Relaxed structures from a DFT study of these cases, among others:
- the reaction Cr* + F* + HCl(g) → CrCl* + HF(g) at a top Cr atom (originally bonded to 5 F) on CrF3(01-12) at its fivefold site
- the reaction CrCl* + 2 F* → Cr vacancy + CrF2Cl(g) at a top Cr atom (originally bonded to 5 F) on CrF3(01-12) at its fivefold site
- the reaction Cr* + 3 F* → Cr vacancy + CrF3(g) at a top Cr atom (originally bonded to 5 F) on CrF3(01-12) at its fivefold site
- the reaction Cr* + 3 F* + HCl(g) → Cr vacancy + CrF2Cl(g) + HF(g) at a top Cr atom (originally bonded to 5 F) on CrF3(01-12) at its fivefold site
- the vacancy left by removing a top Cr atom (originally bonded to 5 F) and 3 F on CrF3(01-12) at its fivefold site
- the etch reaction CrF3(s) + HCl(g) → CrF2Cl(g) + HF(g) of bulk CrF3 (R-3c)
- the reaction Cr* + F* + SiCl4(g) → CrCl* + SiFCl3(g) at a top Cr atom (originally bonded to 5 F) on CrF3(01-12) at its fivefold site
- the reaction Cr* + 3 F* + SiCl4(g) → Cr vacancy + CrF2Cl(g) + SiFCl3(g) at a top Cr atom (originally bonded to 5 F) on CrF3(01-12) at its fivefold site

They can include metastable forms and reference structures, such as a clean host or a free molecule. Learned potentials proposed many of the starting structures, and made any amorphous part.

A slab (30 Cr and 90 F atoms), relaxed in r2SCAN+rVV10 with the first 35 atoms held:
120
Lattice="11.023 0 0 0.7029 11.5167 0 0 0 30" pbc="T T F"
F 10.505 0.51 6
F 6.237 2.813 6
F 1.968 5.116 6
F 8.722 7.419 6
F 4.454 9.723 6
F 7.786 0.97 7.193
F 1.768 1.295 7.165
F 3.517 3.273 7.193
F 8.522 3.598 7.165
F 10.272 5.576 7.193
F 4.253 5.902 7.165
F 6.003 7.88 7.193
F 11.008 8.205 7.165
F 1.734 10.183 7.193
F 6.739 10.508 7.166
Cr 0.154 0.328 7.63
Cr 6.909 2.632 7.63
Cr 2.64 4.935 7.63
Cr 9.395 7.238 7.63
Cr 5.126 9.542 7.63
Cr 3.521 1.508 7.804
Cr 10.276 3.811 7.804
Cr 6.007 6.115 7.804
Cr 1.739 8.418 7.804
Cr 8.493 10.721 7.804
F 5.362 1.619 8.185
F 10.344 1.972 8.191
F 1.093 3.922 8.186
F 6.075 4.276 8.191
F 7.848 6.226 8.186
F 1.807 6.579 8.191
F 3.579 8.529 8.186
F 8.561 8.882 8.191
F 10.333 10.832 8.186
F 4.292 11.186 8.191
F 0.864 0.168 9.478
F 3.032 1.969 9.518
F 7.619 2.472 9.478
F 9.787 4.273 9.519
F 3.35 4.776 9.478
F 5.518 6.576 9.518
F 10.105 7.078 9.478
F 1.249 8.88 9.518
F 5.836 9.382 9.478
F 8.004 11.183 9.518
F 4.618 0.184 10.774
F 9.552 0.488 10.775
F 0.349 2.488 10.774
F 5.283 2.791 10.775
F 7.103 4.791 10.775
F 1.015 5.094 10.775
F 2.834 7.095 10.775
F 7.769 7.398 10.774
F 9.589 9.398 10.774
F 3.5 9.701 10.774
Cr 0.372 0.637 11.225
Cr 7.127 2.941 11.225
Cr 2.858 5.244 11.225
Cr 9.613 7.547 11.224
Cr 5.343 9.85 11.225
Cr 3.752 1.795 11.312
Cr 10.507 4.098 11.311
Cr 6.238 6.402 11.311
Cr 1.969 8.705 11.311
Cr 8.724 11.008 11.311
F 2.192 0.798 11.764
F 7.133 1.114 11.763
F 8.947 3.101 11.764
F 2.865 3.418 11.764
F 4.679 5.405 11.764
F 9.618 5.721 11.763
F 11.433 7.707 11.764
F 5.35 8.024 11.763
F 7.164 10.011 11.764
F 1.081 10.327 11.763
F 10.851 1.144 13.017
F 6.583 3.447 13.017
F 2.315 5.75 13.018
F 9.068 8.053 13.017
F 4.799 10.356 13.017
F 4.412 1.642 13.06
F 11.166 3.945 13.06
F 6.898 6.248 13.059
F 2.629 8.552 13.059
F 9.383 10.855 13.06
F 2.057 1.941 14.348
F 8.811 4.244 14.347
F 4.543 6.547 14.348
F 11.297 8.851 14.347
F 7.028 11.154 14.347
F 8.155 1.693 14.354
F 3.887 3.996 14.355
F 10.641 6.3 14.353
F 6.372 8.603 14.353
F 2.104 10.907 14.353
Cr 0.482 0.989 14.731
Cr 7.237 3.292 14.731
Cr 2.968 5.595 14.732
Cr 9.723 7.899 14.731
Cr 5.454 10.202 14.731
Cr 3.889 2.146 14.91
Cr 10.643 4.45 14.909
Cr 6.375 6.753 14.909
Cr 2.106 9.057 14.909
Cr 8.86 11.36 14.909
F 10.028 0.022 15.343
F 5.76 2.326 15.344
F 1.491 4.629 15.343
F 8.246 6.932 15.343
F 3.977 9.235 15.343
F 3.967 0.267 15.373
F 10.721 2.571 15.372
F 6.453 4.874 15.372
F 2.184 7.178 15.372
F 8.938 9.48 15.372
F 7.635 0.303 16.538
F 3.366 2.606 16.539
F 10.12 4.91 16.538
F 5.852 7.213 16.538
F 1.582 9.517 16.538

A slab (1 Cl, 30 Cr and 89 F atoms), relaxed in r2SCAN+rVV10 with the first 35 atoms held:
120
Lattice="11.023 0 0 0.7029 11.5167 0 0 0 30" pbc="T T F"
F 10.505 0.51 6
F 6.237 2.813 6
F 1.968 5.116 6
F 8.722 7.419 6
F 4.454 9.723 6
F 7.786 0.97 7.193
F 1.768 1.295 7.165
F 3.517 3.273 7.193
F 8.522 3.598 7.165
F 10.272 5.576 7.193
F 4.253 5.902 7.165
F 6.003 7.88 7.193
F 11.008 8.205 7.165
F 1.734 10.183 7.193
F 6.739 10.508 7.166
Cr 0.154 0.328 7.63
Cr 6.909 2.632 7.63
Cr 2.64 4.935 7.63
Cr 9.395 7.238 7.63
Cr 5.126 9.542 7.63
Cr 3.521 1.508 7.804
Cr 10.276 3.811 7.804
Cr 6.007 6.115 7.804
Cr 1.739 8.418 7.804
Cr 8.493 10.721 7.804
F 5.362 1.619 8.185
F 10.344 1.972 8.191
F 1.093 3.922 8.186
F 6.075 4.276 8.191
F 7.848 6.226 8.186
F 1.807 6.579 8.191
F 3.579 8.529 8.186
F 8.561 8.882 8.191
F 10.333 10.832 8.186
F 4.292 11.186 8.191
F 0.86 0.172 9.482
F 3.03 1.967 9.516
F 7.636 2.464 9.463
F 9.8 4.271 9.525
F 3.325 4.789 9.488
F 5.519 6.581 9.516
F 10.099 7.081 9.487
F 1.243 8.874 9.517
F 5.84 9.382 9.474
F 8.005 11.181 9.52
F 4.616 0.181 10.773
F 9.548 0.487 10.784
F 0.357 2.495 10.778
F 5.293 2.78 10.757
F 7.122 4.794 10.769
F 1.01 5.107 10.797
F 2.834 7.098 10.812
F 7.766 7.4 10.762
F 9.583 9.391 10.776
F 3.495 9.697 10.769
Cr 0.372 0.646 11.229
Cr 7.138 2.933 11.202
Cr 9.605 7.543 11.235
Cr 5.339 9.849 11.214
Cr 3.754 1.797 11.306
Cr 10.516 4.101 11.329
Cr 2.852 5.243 11.262
Cr 6.241 6.399 11.293
Cr 1.956 8.709 11.312
Cr 8.723 11 11.312
F 4.708 5.361 11.707
F 5.363 8.022 11.75
F 2.194 0.799 11.766
F 7.134 1.109 11.754
F 8.953 3.094 11.76
F 2.865 3.406 11.765
F 9.61 5.718 11.772
F 11.419 7.717 11.777
F 7.158 10.007 11.763
F 1.067 10.335 11.756
F 10.851 1.173 13.019
F 6.616 3.439 12.989
F 9.02 8.043 13.033
F 4.79 10.336 13.011
F 4.417 1.658 13.053
F 11.182 3.945 13.079
F 2.32 5.683 13.056
F 6.944 6.31 13.061
F 2.591 8.592 13.064
F 9.374 10.81 13.062
F 4.549 6.6 13.94
F 8.199 1.625 14.282
F 10.567 6.298 14.347
F 2.069 10.94 14.32
F 2.066 1.982 14.368
F 3.961 4.051 14.375
F 8.89 4.179 14.385
F 11.189 8.832 14.378
F 7.018 11.09 14.365
F 6.235 8.544 14.579
Cr 0.487 1.025 14.733
Cr 7.306 3.217 14.677
Cr 5.387 10.23 14.742
Cr 3.099 5.696 14.801
Cr 6.218 6.642 14.826
Cr 9.62 7.862 14.763
Cr 3.913 2.204 14.902
Cr 10.731 4.477 14.945
Cr 2.017 9.096 14.893
Cr 8.863 11.323 14.906
F 6.495 4.806 15.224
F 10.027 0.038 15.328
F 5.807 2.287 15.292
F 2.125 7.242 15.288
F 3.95 0.312 15.35
F 10.782 2.603 15.439
F 1.572 4.723 15.405
F 8.071 6.932 15.4
F 3.886 9.309 15.357
F 8.879 9.455 15.426
F 7.644 0.334 16.52
F 1.504 9.57 16.525
F 3.436 2.622 16.553
F 10.174 4.978 16.556
Cl 4.673 6.38 16.616

A slab (1 Cl, 30 Cr and 89 F atoms), relaxed in r2SCAN+rVV10 with the first 35 atoms held:
120
Lattice="11.023 0 0 0.7029 11.5167 0 0 0 30" pbc="T T F"
F 10.505 0.51 6
F 6.237 2.813 6
F 1.968 5.116 6
F 8.722 7.419 6
F 4.454 9.723 6
F 7.786 0.97 7.193
F 1.768 1.295 7.165
F 3.517 3.273 7.193
F 8.522 3.598 7.165
F 10.272 5.576 7.193
F 4.253 5.902 7.165
F 6.003 7.88 7.193
F 11.008 8.205 7.165
F 1.734 10.183 7.193
F 6.739 10.508 7.166
Cr 0.154 0.328 7.63
Cr 6.909 2.632 7.63
Cr 2.64 4.935 7.63
Cr 9.395 7.238 7.63
Cr 5.126 9.542 7.63
Cr 3.521 1.508 7.804
Cr 10.276 3.811 7.804
Cr 6.007 6.115 7.804
Cr 1.739 8.418 7.804
Cr 8.493 10.721 7.804
F 5.362 1.619 8.185
F 10.344 1.972 8.191
F 1.093 3.922 8.186
F 6.075 4.276 8.191
F 7.848 6.226 8.186
F 1.807 6.579 8.191
F 3.579 8.529 8.186
F 8.561 8.882 8.191
F 10.333 10.832 8.186
F 4.292 11.186 8.191
F 0.883 0.153 9.464
F 3.046 1.955 9.528
F 7.588 2.478 9.481
F 9.774 4.291 9.503
F 3.332 4.793 9.491
F 5.524 6.572 9.52
F 10.112 7.085 9.471
F 1.266 8.875 9.528
F 5.822 9.392 9.493
F 7.996 11.18 9.515
F 0.365 2.481 10.745
F 4.629 0.192 10.795
F 9.565 0.468 10.755
F 5.269 2.799 10.812
F 7.107 4.793 10.821
F 1.006 5.11 10.757
F 2.84 7.096 10.786
F 7.768 7.394 10.777
F 9.59 9.395 10.766
F 3.501 9.71 10.802
Cr 0.384 0.624 11.201
Cr 9.613 7.547 11.213
Cr 5.345 9.858 11.247
Cr 3.749 1.792 11.324
Cr 7.12 2.935 11.25
Cr 10.513 4.092 11.264
Cr 2.842 5.251 11.259
Cr 6.226 6.407 11.322
Cr 1.978 8.695 11.331
Cr 8.726 11.005 11.299
F 8.985 3.026 11.651
F 2.81 3.394 11.708
F 9.642 5.718 11.726
F 2.197 0.787 11.775
F 7.131 1.098 11.757
F 4.67 5.41 11.764
F 11.43 7.708 11.766
F 5.338 8.033 11.767
F 7.17 10.009 11.772
F 1.09 10.324 11.77
F 10.928 1.132 12.999
F 6.571 3.366 13.044
F 11.224 3.978 13.023
F 2.3 5.762 13.048
F 9.066 8.037 13.011
F 4.803 10.393 13.048
F 9.404 10.866 13.04
F 4.393 1.575 13.111
F 6.849 6.31 13.082
F 2.647 8.519 13.079
F 8.797 4.33 13.746
F 3.816 3.915 13.965
F 8.273 1.751 14.312
F 4.473 6.386 14.444
F 6.286 8.66 14.379
F 11.328 8.713 14.38
F 2.156 10.803 14.376
F 7.05 11.206 14.35
F 2.174 1.901 14.584
F 10.433 6.203 14.559
Cr 0.562 0.895 14.699
Cr 7.462 3.425 14.729
Cr 10.409 4.293 14.735
Cr 9.663 7.919 14.743
Cr 2.908 5.374 14.821
Cr 5.456 10.291 14.769
Cr 4.054 2.29 14.881
Cr 6.285 6.79 14.933
Cr 8.898 11.424 14.874
Cr 2.142 8.929 14.953
F 10.72 2.47 15.21
F 5.902 2.442 15.331
F 1.201 4.573 15.315
F 6.528 4.944 15.319
F 8.952 9.54 15.336
F 10.791 11.476 15.28
F 2.205 7.046 15.45
F 8.153 7.048 15.389
F 3.991 9.304 15.401
F 4.116 0.429 15.507
F 8.944 3.988 16.031
F 7.715 0.358 16.518
Cl 3.629 3.859 16.64
F 5.794 7.245 16.573
F 1.589 9.412 16.569

A slab (1 Cl, 30 Cr and 89 F atoms), relaxed in r2SCAN+rVV10 with the first 35 atoms held:
120
Lattice="11.023 0 0 0.7029 11.5167 0 0 0 30" pbc="T T F"
F 10.505 0.51 6
F 6.237 2.813 6
F 1.968 5.116 6
F 8.722 7.419 6
F 4.454 9.723 6
F 7.786 0.97 7.193
F 1.768 1.295 7.165
F 3.517 3.273 7.193
F 8.522 3.598 7.165
F 10.272 5.576 7.193
F 4.253 5.902 7.165
F 6.003 7.88 7.193
F 11.008 8.205 7.165
F 1.734 10.183 7.193
F 6.739 10.508 7.166
Cr 0.154 0.328 7.63
Cr 6.909 2.632 7.63
Cr 2.64 4.935 7.63
Cr 9.395 7.238 7.63
Cr 5.126 9.542 7.63
Cr 3.521 1.508 7.804
Cr 10.276 3.811 7.804
Cr 6.007 6.115 7.804
Cr 1.739 8.418 7.804
Cr 8.493 10.721 7.804
F 5.362 1.619 8.185
F 10.344 1.972 8.191
F 1.093 3.922 8.186
F 6.075 4.276 8.191
F 7.848 6.226 8.186
F 1.807 6.579 8.191
F 3.579 8.529 8.186
F 8.561 8.882 8.191
F 10.333 10.832 8.186
F 4.292 11.186 8.191
F 0.869 0.165 9.472
F 3.031 1.978 9.514
F 7.622 2.471 9.474
F 9.783 4.281 9.514
F 3.338 4.787 9.492
F 5.519 6.574 9.52
F 10.107 7.077 9.477
F 1.269 8.866 9.531
F 5.832 9.375 9.478
F 7.996 11.186 9.514
F 4.618 0.179 10.759
F 9.553 0.493 10.759
F 0.351 2.491 10.753
F 5.287 2.79 10.771
F 7.105 4.791 10.773
F 1.018 5.103 10.79
F 2.839 7.094 10.811
F 7.769 7.397 10.775
F 9.589 9.395 10.761
F 3.499 9.694 10.807
Cr 0.372 0.641 11.215
Cr 7.131 2.939 11.22
Cr 2.859 5.243 11.25
Cr 9.613 7.545 11.222
Cr 5.349 9.849 11.225
Cr 3.756 1.79 11.301
Cr 10.508 4.098 11.302
Cr 6.24 6.4 11.314
Cr 1.966 8.7 11.34
Cr 8.73 11.008 11.298
F 2.194 0.799 11.744
F 1.063 10.326 11.742
F 7.139 1.112 11.756
F 8.951 3.1 11.755
F 2.866 3.41 11.763
F 4.684 5.401 11.771
F 9.619 5.719 11.761
F 11.427 7.706 11.777
F 5.355 8.024 11.77
F 7.172 10.009 11.755
F 10.859 1.183 12.996
F 4.431 1.607 13.042
F 6.598 3.449 13.013
F 11.172 3.933 13.042
F 9.086 8.059 13.017
F 4.816 10.36 13.016
F 9.405 10.851 13.037
F 2.339 5.751 13.062
F 6.896 6.251 13.064
F 2.585 8.52 13.116
F 2.143 10.95 14.11
F 3.96 3.969 14.244
F 8.184 1.698 14.33
F 2.093 1.933 14.35
F 10.662 6.289 14.34
F 7.057 11.171 14.311
F 8.832 4.257 14.352
F 4.545 6.529 14.395
F 6.38 8.608 14.36
F 11.307 8.908 14.413
Cr 0.516 0.972 14.698
Cr 7.265 3.293 14.721
Cr 9.745 7.895 14.727
Cr 5.491 10.228 14.722
Cr 3.007 5.505 14.769
Cr 3.932 2.152 14.88
Cr 10.673 4.424 14.893
Cr 6.388 6.754 14.918
Cr 2.123 9.214 14.924
Cr 8.884 11.361 14.88
F 10.047 0.014 15.283
F 5.798 2.311 15.321
F 1.534 4.474 15.273
F 8.269 6.925 15.327
F 3.997 9.302 15.33
F 4.005 0.288 15.385
F 10.735 2.542 15.361
F 6.473 4.871 15.375
F 8.942 9.477 15.353
Cl 2.098 7.167 16.062
F 1.697 10.082 16.428
F 7.659 0.303 16.512
F 3.443 2.721 16.49
F 10.194 4.898 16.533
F 5.897 7.221 16.555

A slab (29 Cr and 87 F atoms, net moment 3 μB), relaxed in r2SCAN+rVV10 with the first 35 atoms held:
116
Lattice="11.023 0 0 0.7029 11.5167 0 0 0 30" pbc="T T F"
F 10.505 0.51 6
F 6.237 2.813 6
F 1.968 5.116 6
F 8.722 7.419 6
F 4.454 9.723 6
F 7.786 0.97 7.193
F 1.768 1.295 7.165
F 3.517 3.273 7.193
F 8.522 3.598 7.165
F 10.272 5.576 7.193
F 4.253 5.902 7.165
F 6.003 7.88 7.193
F 11.008 8.205 7.165
F 1.734 10.183 7.193
F 6.739 10.508 7.166
Cr 0.154 0.328 7.63
Cr 6.909 2.632 7.63
Cr 2.64 4.935 7.63
Cr 9.395 7.238 7.63
Cr 5.126 9.542 7.63
Cr 3.521 1.508 7.804
Cr 10.276 3.811 7.804
Cr 6.007 6.115 7.804
Cr 1.739 8.418 7.804
Cr 8.493 10.721 7.804
F 5.362 1.619 8.185
F 10.344 1.972 8.191
F 1.093 3.922 8.186
F 6.075 4.276 8.191
F 7.848 6.226 8.186
F 1.807 6.579 8.191
F 3.579 8.529 8.186
F 8.561 8.882 8.191
F 10.333 10.832 8.186
F 4.292 11.186 8.191
F 0.825 0.138 9.48
F 3.073 1.994 9.513
F 7.581 2.487 9.511
F 9.714 4.289 9.483
F 3.344 4.824 9.508
F 5.508 6.573 9.52
F 10.126 7.074 9.462
F 1.277 8.866 9.536
F 5.818 9.388 9.476
F 8.026 11.181 9.526
F 0.329 2.445 10.666
F 1.004 5.094 10.662
F 9.545 0.488 10.762
F 5.292 2.813 10.834
F 7.086 4.777 10.812
F 2.846 7.108 10.823
F 7.791 7.338 10.782
F 9.633 9.377 10.791
F 3.525 9.706 10.789
F 4.68 0.2 10.855
Cr 0.355 0.628 11.241
Cr 10.525 4.065 11.209
Cr 9.648 7.514 11.21
Cr 5.366 9.843 11.247
Cr 3.759 1.811 11.305
Cr 7.137 2.932 11.3
Cr 2.803 5.262 11.277
Cr 6.213 6.384 11.289
Cr 1.999 8.721 11.338
Cr 8.754 10.987 11.303
F 2.23 0.718 11.561
F 7.231 9.893 11.631
F 2.827 3.41 11.728
F 9.67 5.688 11.731
F 7.172 1.087 11.774
F 8.978 3.105 11.78
F 4.645 5.44 11.823
F 11.461 7.704 11.768
F 5.376 8.009 11.772
F 1.091 10.324 11.8
F 0.332 3.789 12.834
F 10.76 1.068 13.047
F 2.099 5.721 13.039
F 6.952 6.238 13.047
F 9.192 7.945 13.046
F 4.39 1.83 13.112
F 6.68 3.407 13.114
F 2.724 8.633 13.08
F 4.881 10.253 13.068
F 9.53 10.883 13.064
F 1.989 1.519 13.742
F 7.195 11.003 13.769
F 10.548 5.861 14.313
Cr 1.124 4.675 14.37
F 6.612 8.586 14.448
F 2.805 3.739 14.544
F 0.618 8.317 14.507
F 7.663 1.472 14.605
F 4.663 6.805 14.641
Cr 9.922 7.601 14.701
Cr 5.784 10.267 14.75
F 1.834 10.783 14.66
Cr 0.504 1.13 14.807
Cr 3.44 1.988 14.797
Cr 6.426 6.727 14.753
Cr 8.78 11.154 14.812
Cr 2.371 9.011 14.98
F 11.201 3.003 15.129
Cr 6.856 3.13 15.059
F 4.179 0.311 15.226
F 9.32 9.334 15.237
F 8.319 6.823 15.328
F 6.398 4.954 15.353
F 4.208 9.392 15.444
F 9.821 0.328 15.479
F 5.106 2.661 15.535
F 1.6 5.665 15.774
F 2.013 1.508 16.084
F 7.254 10.729 16.066
F 7.645 3.079 16.627
F 1.969 8.879 16.682

A slab (29 Cr and 87 F atoms, net moment 3 μB), relaxed in r2SCAN+rVV10 with the first 35 atoms held:
116
Lattice="11.023 0 0 0.7029 11.5167 0 0 0 30" pbc="T T F"
F 10.505 0.51 6
F 6.237 2.813 6
F 1.968 5.116 6
F 8.722 7.419 6
F 4.454 9.723 6
F 7.786 0.97 7.193
F 1.768 1.295 7.165
F 3.517 3.273 7.193
F 8.522 3.598 7.165
F 10.272 5.576 7.193
F 4.253 5.902 7.165
F 6.003 7.88 7.193
F 11.008 8.205 7.165
F 1.734 10.183 7.193
F 6.739 10.508 7.166
Cr 0.154 0.328 7.63
Cr 6.909 2.632 7.63
Cr 2.64 4.935 7.63
Cr 9.395 7.238 7.63
Cr 5.126 9.542 7.63
Cr 3.521 1.508 7.804
Cr 10.276 3.811 7.804
Cr 6.007 6.115 7.804
Cr 1.739 8.418 7.804
Cr 8.493 10.721 7.804
F 5.362 1.619 8.185
F 10.344 1.972 8.191
F 1.093 3.922 8.186
F 6.075 4.276 8.191
F 7.848 6.226 8.186
F 1.807 6.579 8.191
F 3.579 8.529 8.186
F 8.561 8.882 8.191
F 10.333 10.832 8.186
F 4.292 11.186 8.191
F 0.843 0.181 9.491
F 3.011 1.972 9.516
F 7.606 2.484 9.485
F 9.783 4.261 9.523
F 3.328 4.776 9.474
F 5.506 6.593 9.511
F 10.106 7.084 9.475
F 1.242 8.889 9.514
F 5.85 9.381 9.474
F 8.005 11.183 9.519
F 4.627 0.199 10.75
F 5.266 2.8 10.743
F 2.842 7.111 10.723
F 9.557 0.49 10.792
F 0.362 2.481 10.821
F 7.088 4.8 10.815
F 0.984 5.061 10.754
F 7.774 7.396 10.788
F 9.588 9.391 10.795
F 3.512 9.71 10.751
Cr 7.095 2.935 11.233
Cr 9.629 7.539 11.217
Cr 5.348 9.871 11.204
Cr 0.378 0.625 11.277
Cr 3.738 1.809 11.282
Cr 10.504 4.085 11.298
Cr 2.821 5.272 11.305
Cr 6.203 6.419 11.276
Cr 1.989 8.69 11.287
Cr 8.733 11.014 11.304
F 8.937 3.066 11.727
F 9.631 5.717 11.741
F 11.441 7.709 11.749
F 2.224 0.771 11.759
F 7.122 1.105 11.758
F 2.887 3.397 11.809
F 4.689 5.449 11.794
F 5.359 8.05 11.769
F 7.168 10.014 11.764
F 1.094 10.301 11.769
F 2.267 5.765 12.934
F 4.482 1.603 13.046
F 6.453 3.356 13.023
F 2.722 8.55 13.025
F 4.814 10.379 13.012
F 9.428 10.861 13.041
F 10.952 1.098 13.067
F 11.078 3.984 13.136
F 6.871 6.33 13.069
F 9.122 7.924 13.077
F 8.575 4.485 13.795
F 8.225 1.771 14.338
F 2.206 1.877 14.312
F 2.062 10.676 14.343
F 7.097 11.186 14.282
F 11.423 8.467 14.407
F 6.404 8.649 14.487
Cr 7.276 3.383 14.719
Cr 5.505 10.295 14.706
Cr 4.009 2.193 14.755
F 3.79 3.929 14.755
Cr 10.107 4.12 14.75
F 4.518 6.798 14.781
Cr 6.275 6.761 14.764
Cr 9.717 7.79 14.803
Cr 0.672 0.874 14.888
F 10.431 5.99 14.898
Cr 2.238 8.895 14.859
Cr 8.941 11.397 14.872
F 6.376 4.956 15.3
F 9.071 9.467 15.3
F 10.061 0.011 15.368
F 4.094 0.348 15.393
F 5.828 2.384 15.42
F 10.932 2.598 15.381
F 8.125 6.984 15.426
F 4.039 9.344 15.393
F 8.709 3.774 16.049
F 7.637 0.232 16.506
F 1.387 0.701 16.507
F 1.848 8.478 16.523

A slab (29 Cr and 87 F atoms, net moment 3 μB), relaxed in r2SCAN+rVV10 with the first 35 atoms held:
116
Lattice="11.023 0 0 0.7029 11.5167 0 0 0 30" pbc="T T F"
F 10.505 0.51 6
F 6.237 2.813 6
F 1.968 5.116 6
F 8.722 7.419 6
F 4.454 9.723 6
F 7.786 0.97 7.193
F 1.768 1.295 7.165
F 3.517 3.273 7.193
F 8.522 3.598 7.165
F 10.272 5.576 7.193
F 4.253 5.902 7.165
F 6.003 7.88 7.193
F 11.008 8.205 7.165
F 1.734 10.183 7.193
F 6.739 10.508 7.166
Cr 0.154 0.328 7.63
Cr 6.909 2.632 7.63
Cr 2.64 4.935 7.63
Cr 9.395 7.238 7.63
Cr 5.126 9.542 7.63
Cr 3.521 1.508 7.804
Cr 10.276 3.811 7.804
Cr 6.007 6.115 7.804
Cr 1.739 8.418 7.804
Cr 8.493 10.721 7.804
F 5.362 1.619 8.185
F 10.344 1.972 8.191
F 1.093 3.922 8.186
F 6.075 4.276 8.191
F 7.848 6.226 8.186
F 1.807 6.579 8.191
F 3.579 8.529 8.186
F 8.561 8.882 8.191
F 10.333 10.832 8.186
F 4.292 11.186 8.191
F 0.836 0.173 9.484
F 3.044 1.966 9.521
F 7.608 2.468 9.493
F 9.754 4.268 9.509
F 3.334 4.788 9.468
F 5.533 6.585 9.524
F 10.1 7.077 9.479
F 1.224 8.897 9.503
F 5.86 9.384 9.469
F 8.022 11.174 9.534
F 0.979 5.085 10.736
F 2.844 7.12 10.718
F 3.522 9.703 10.734
F 4.651 0.197 10.799
F 9.542 0.49 10.798
F 0.336 2.476 10.796
F 5.284 2.801 10.789
F 7.098 4.784 10.789
F 7.772 7.392 10.803
F 9.593 9.398 10.793
Cr 7.122 2.933 11.238
Cr 9.621 7.544 11.22
Cr 5.36 9.854 11.204
Cr 0.365 0.625 11.254
Cr 3.746 1.813 11.311
Cr 10.498 4.097 11.278
Cr 2.818 5.277 11.288
Cr 6.224 6.39 11.308
Cr 1.984 8.7 11.256
Cr 8.732 11.007 11.337
F 2.224 0.726 11.673
F 11.443 7.714 11.736
F 7.136 1.11 11.794
F 8.934 3.111 11.784
F 2.861 3.409 11.751
F 4.684 5.434 11.795
F 9.609 5.719 11.763
F 5.364 8.029 11.768
F 7.172 10.004 11.782
F 1.094 10.306 11.759
F 2.304 5.776 12.943
F 11.113 3.926 13.043
F 9.079 8.043 13.04
F 2.719 8.6 12.996
F 4.861 10.347 13.016
F 10.832 1.024 13.058
F 4.441 1.735 13.099
F 6.584 3.44 13.055
F 6.87 6.197 13.095
F 9.39 10.84 13.1
F 2.034 1.943 13.811
F 11.359 8.882 14.194
F 10.707 6.309 14.259
F 6.458 8.497 14.315
F 8.09 1.666 14.421
F 2.202 10.874 14.398
F 8.75 4.202 14.54
F 7.137 11.035 14.48
Cr 9.837 7.912 14.701
Cr 5.53 10.103 14.705
Cr 0.68 1.075 14.77
Cr 3.627 2.018 14.829
Cr 7.098 3.209 14.795
Cr 10.597 4.473 14.814
Cr 2.155 9.047 14.769
F 3.428 3.776 14.896
Cr 6.536 6.701 14.94
Cr 8.998 11.353 14.98
F 4.02 0.128 15.299
F 10.833 2.674 15.311
F 4.016 9.088 15.25
F 10.165 0.105 15.431
F 5.573 2.307 15.397
F 6.389 4.853 15.406
F 8.357 6.892 15.351
F 9.119 9.464 15.45
F 2.033 1.475 16.102
F 1.607 8.585 16.382
F 10.518 5.05 16.482
F 5.803 7.204 16.457
F 7.777 0.287 16.618
